Computed values

ReHfSe₃Te (space group P3m1, No. 156) | rVV10 | softest optical mode frequency at q = 0 (negative if unstable): 23.58 1/cm
C₂N₂S₃ (space group Pnma, No. 62), with the lattice vectors of C₂N₂Se₃ | r²SCAN+D3(BJ) | softest optical mode frequency at q = 0 (negative if unstable): 32.25 1/cm